{"compound": "second transition state in the aqueous cleavage of the Si-Si bond of SiH2(OH)-SiH2OH (a cluster model of silicon) by water", "system": "3 further explicit waters, in pure water, associative path; at this point: Si-Si breaks", "method": "ωB97M-V/SMD//B3LYP-D4", "Si–Si(leaving group) Wiberg bond index": 0.35, "IAO-derived charge of the silicon center [e]": 1.24, "IAO atomic charge on the departing Si atom [e]": 0.26}
{"compound": "gaseous NI⁻", "system": "quartet, in loosely held pieces, anion of: nitrogen monoiodide", "method": "ωB97X-D3(BJ)", "E_ZPE [eV]": 0.006, "harmonic frequency ω_e [cm^-1]": 103}
{"compound": "hydrogenated amorphous silicon carbide (SiC:H) with 42% H (modelled as Si40C44H60)", "system": "reaction Si-Si + H2 → Si-H + H-Si of one molecule with one Si-Si bond, at one 2.4 Å bond picked as typical, with the attacked Si bonded to 3 C and 1 Si, and the leaving Si to 1 H, 1 C and 2 Si at angles of 106°, 107° and 115° to the bond", "method": "r2SCAN+rVV10", "remark": "this method missed its lab check on reaction energies; the glass is a bond-switching model", "energy of reaction from the separated gas molecule and glass, negative when energetically favored [eV]": 0.88}
{"compound": "Pd2Si", "space_group": "P-62m", "system": "free-standing 0.55 nm thick (0001) film, 3 atomic layers, both faces Pd/Si-terminated and cut 1.75 Å above the next Pd/Si layer", "method": "RPBE on rescaled r2SCAN geometries", "remark": "not checked against measurements", "energy per atom relative to the bulk crystal at 0 K (excess atoms referenced to diamond-structure Si) [eV/atom]": 0.381, "E_excess/A_nominal at 0 K (surplus atoms vs. diamond Si) [J/m²]": 1.15}
{"compound": "gaseous HfEtCl", "system": "name: chloro(ethyl)hafnium", "method": "ωB97M-V without VV10//ωB97X-D3(BJ)", "remark": "not checked against measurements; the spin-orbit correction may lower a closed shell slightly too much", "isotropic static electronic polarizability [Å3]": 16.1}
{"compound": "Mo(110) with Ir in a quarter of its top layer", "method": "r2SCAN+rVV10", "remark": "the added element's arrangement is assumed", "E_vac − E_F [eV]": 4.73}
{"compound": "SiO2 film on the Si(111) substrate", "system": "Si atom (bonded to 1 O at 1.67 Å and 3 Si at 2.32 to 2.38 Å; 5.4 Å from the defect's centre; 0.8 Å into the Si from the interface) at interstitial H (charge +1; 1.2 Å into the amorphous SiO2 from the interface) in a stack", "method": "r2SCAN ΔSCF on HSE06 geometries", "remark": "atoms' shifts narrowly missed their lab check; one small model of the interface; a lower structure may be missing; the frozen core made Si's shifts 12% too large in test molecules", "ΔE_B(Si 2p) referenced to the mean E_B inside the Si without the defect [eV]": 1.31}
{"compound": "aqueous conversion of [In(CHN4)(H2O)5]²⁺ (octahedral, singlet, ligand bound by 1 ring N) to [In(CH2N4)(OH)(H2O)4]²⁺ (octahedral, singlet, ligand bound by 1 ring N, protonated at ring N)", "system": "balanced by liquid water; ligand, in any protonation state: tetrazolate", "method": "ωB97M-V/SMD//B3LYP-D4 with no outer waters", "remark": "not checked against measurements", "ΔG°(25 °C) [kJ mol⁻¹]": 7.2}
{"compound": "SiO2 (amorphous, 4.1 surface F per nm²)", "system": "reaction RuO4 → RuO4* (with its Ru=O added across a bond of the surface's Si, which opens), cell footprint 1.45 nm², gas pressure set to 10 Pa", "method": "transition-state theory on optB88-vdW//r2SCAN+rVV10", "remark": "r2SCAN+rVV10 missed its lab check on sticking probabilities; a higher saddle may lie on the way; an unconfirmed saddle; one patch of a glass that a learned potential made; the product is barely a minimum; the slab has a lower form; with estimated vibrations", "log10 of the rate constant of the reverse reaction in s⁻¹ at 250 °C": 12.6}
{"compound": "SiH2Cl2 adsorbate on the Co/Si-terminated CoSi(100) facet", "method": "rev-vdW-DF2", "remark": "some starts fell apart, so it may be short-lived", "shortest interfacial Si–Co bond, adsorbate Si to surface Co [angstrom]": 2.21, "shortest interfacial H–Co bond, adsorbate H to surface Co [angstrom]": 1.52, "shortest interfacial Cl–Co bond, adsorbate Cl to surface Co [angstrom]": 2.35, "d_max(Cl-Si) within the adsorbate [angstrom]": 2.28, "d_max(Si-H) within the adsorbate [angstrom]": 1.88}
{"compound": "elementary step Si2H6_ad → 2 SiH3_ad on Si-terminated NbSi2(10-12)", "method": "harmonic transition-state theory on RPBE//rev-vdW-DF2", "remark": "it probably has a faster way to split; the saddle is mainly another motion than the bond's breaking", "log10 of the forward rate constant in s⁻¹ at 200 °C": 9.0, "log10 of the forward rate constant in s⁻¹ at 300 °C": 9.6, "log10 of the forward rate constant in s⁻¹ at 400 °C": 10.0, "log10 of the reverse reaction rate per site in s⁻¹ at unit coverages and 300 °C": 3.8, "log10 of the reactive sticking probability at 300 °C": -5.9}
{"compound": "reaction CCHC(C)CHO* + O* → CCHC(C)CO* + OH* on the Ru(10-11) surface", "method": "RPBE//rev-vdW-DF2", "remark": "not checked against measurements", "reaction energy relative to isolated adsorbed species, without coadsorbate interactions [eV]": 0.66}
{"compound": "Si0.5Ge0.5(100), with OH on each dimer's Si and H on its Ge, on alternate sides of the row", "system": "band of the Ge-H stretch of GeH bonded to three Si (one mode per cell), A_cell = 1.2 nm²", "method": "rev-vdW-DF2", "remark": "not checked against measurements; one random arrangement of the alloy", "IR intensity per cell with the field normal to the surface [km/mol]": 12}
{"compound": "lead tantalum sulfide (PbTa3S6)", "space_group": "P6_3/mcm, hexagonal", "system": "at the r2SCAN equilibrium geometry", "method": "HSE06 + Boltzmann transport with a constant mean free path", "remark": "the same calculation in r2SCAN missed its lab check; so anisotropic that a polycrystal's value can lie far from the mean", "ordinary Hall coefficient R_0 at 295 K in a weak field parallel to a (negative for electron-like carriers) [×10⁻¹⁰ m³/C]": 9.19, "ordinary weak-field Hall coefficient at 295 K with the field along the c axis (negative for electron-like carriers) [×10⁻¹⁰ m³/C]": 16.3, "direction-averaged initial slope dρ_H/dB of the ordinary Hall resistivity at 295 K (negative if electron-like) [×10⁻¹⁰ m³/C]": 11.5}
{"compound": "non-crystalline Al2O3 with 7.2 surface OH groups per square nanometer", "system": "reaction [C2H3O2]* + AlMe2(OiPr) → Me* + [C2H3O2]AlMe(OiPr)* (AlMe2(OiPr) = isopropoxodimethylaluminium) at a full inhibitor layer of acetic acid (bound by AcOH + OH* → C2H3O2* + H2O; 5.4 per nm²), less one molecule per cell,, slab cell with a surface area of 1.11 nm²", "method": "optB88-vdW//r2SCAN+rVV10", "remark": "not checked against measurements; one patch of a glass that a learned potential made; the reference layer relaxed to a lower form; the slab has a lower form", "reaction energy from the separated reactants to the adsorbed products [eV]": -0.56}
{"compound": "Sigma 3 (77-5)/(-1 -1 11)[1-10] asymmetrical tilt GB in MgO with the NaCl structure", "method": "r²SCAN", "remark": "a lower structure may exist", "minimum Mg-Mg distance [angstrom]": 2.57, "Mg-O distance of closest approach [angstrom]": 1.87, "minimum O-O distance [angstrom]": 2.74}
{"compound": "a-InZnO (In:Zn = 2:1)", "system": "O atom (bonded to 4 In and 1 Zn; to 3 In and 1 Zn without the defect; 2.90 Å from the defect) at an O vacancy holding one H (charge -1; as H on metal; the missing O was bonded to 3 In and 1 Zn; nearest metals Zn at 1.8 Å, In at 1.8 Å, In at 2.2 Å, Zn at 2.9 Å and In at 3.2 Å)", "method": "r²SCAN", "remark": "not checked against measurements; a learned potential made the glass; it may ionize in a larger cell; metals trap two of the electrons, and in HSE06 such forms are almost never as stable as charge +1; without the cell's charged background, about 0.2 eV higher per unit of positive charge; with the core hole its sign may differ", "initial-state O 1s core-level shift (CLS) from the mean O binding energy in the defect-free film [eV]": 0.19, "initial-state contribution to the O 1s binding energy shift, referenced to the same atom with no defect present [eV]": 0.06}
{"compound": "gold", "space_group": "Fm-3m, cubic", "system": "Cr_Au at the ISF on the (111) plane", "method": "RPBE on r2SCAN geometries", "remark": "not checked against measurements", "E_seg at the site nearest the fault plane, negative for binding [eV]": 0.032, "ΔE_seg (most favorable site near the fault, negative = segregation favored) [eV]": 0.001}
{"compound": "wurtzite AlN with Mg on 16.7% of the cation sites and Ta on 8.33% of the cation sites", "system": "(0001) film at -3% biaxial strain, one quasi-random Al36Mg8Ta4N48 cell", "method": "r2SCAN+rVV10", "mean Bader charge on Al atoms [e]": 2.50, "mean Bader charge on Mg atoms [e]": 1.69, "mean Bader charge on Ta atoms [e]": 2.49, "mean Bader charge on N atoms [e]": -2.36}
{"compound": "titanium disilicide", "space_group": "Fddd, orthorhombic", "system": "Fe dopant on a Ti site, a < b < c axis setting", "method": "r²SCAN", "remark": "not checked against measurements; it's magnetic in only some functionals", "formation energy relative to the most stable Fe site in the extreme Ti-rich limit, where a native defect has zero formation energy [eV]": 1.31, "formation energy relative to the most stable Fe site in the extreme Si-rich limit, where a native defect has zero formation energy [eV]": 0.00, "ΔE_f relative to the most stable Fe site (midpoint chemical potentials) [eV]": 0.00}
{"compound": "rutile-type rhodium dioxide", "method": "RPBE//rev-vdW-DF2", "remark": "not checked against measurements; open d shells are described poorly without a U", "enthalpy of formation at 298 K from solid Rh and O2 gas at 1 bar (harmonic approximation) [eV/atom]": -0.593}
{"compound": "dissociative electron attachment to gas-phase N2F2 yielding NF⁻ + NF", "system": "parent molecule: difluorodiazene", "method": "r2SCAN-D4//ωB97X-D3(BJ)", "remark": "not checked against measurements", "thermodynamic threshold (T = 0 K) [eV]": 3.58}
{"compound": "bare W(110) slab", "system": "(1,3-cyclohexadiene)(p-cymene)ruthenium adsorbed, slab cell with a surface area of 1.13 nm²", "method": "r2SCAN+rVV10", "remark": "crowded by its periodic images; the adsorbed molecule has a nearly broken bond", "nearest-neighbor distance from the molecule's Ru to surface W [angstrom]": 2.52, "nearest-neighbor distance from the molecule's C to surface W [angstrom]": 2.21, "nearest-neighbor distance from the molecule's H to surface W [angstrom]": 2.00, "percentage elongation of the most stretched Ru-C bond of the adsorbate [%]": 72, "net molecular charge in the adsorbed state (Bader partitioning) [e]": -2.00}
{"compound": "O⁻ formation from gaseous CrOF2 by electron-induced ion-pair dissociation, leaving CrF2⁺", "method": "r2SCAN-D4//ωB97X-D3(BJ)", "remark": "not checked against measurements", "thermodynamic threshold (T = 0 K) [eV]": 13.55}